With HSEsol, we obtain for AlN3Sc2 (P2/m, monoclinic) a calculated band gap of 1.3 eV.

Calculations on InN2Y (I-42d, tetragonal) with MACE-MPA-0 (machine-learned potential) yield a formation energy of -0.7 eV per atom.

Calculations on Cu5Ti (F-43m, cubic) with r²SCAN+SOC (remark: doubtful: it includes the strain energy of another functional's geometry) yield a formation energy of 0.0 eV per atom.

Calculations on AsPd2Te (P-6m2, hexagonal) with r2SCAN yield a lattice constant a of 3.980 Å, a lattice constant c of 5.730 Å, a density of 8.774 g/cm³ and a mean distance to the nearest neighbour of 2.686 Å.